DFT results

| Formula | Functional | Distance from niobium to the closest atom in its first coordination shell [Å] | Distance from Nb to its farthest first-shell neighbor [Å] |
|---|---|---|---|
| double perovskite NbLaCa2O6 | DFT (r2SCAN) | 1.980 | 2.025 |